- gamma′-GaNi3, (111) face, 4.1 Å film: PBE electron work function 4.89 eV